Simulation summary

Compound; System; Method; a-axis length [Å]; Average distance from the impurity site to the 6 nearest atoms [Å]; Change in cell volume per atom [%]
rocksalt PbSe; gold-on-lead substitution (Au(Pb)), on 1 of 16 sublattice sites; DFT-PBE; 6.169; 2.931; -2.077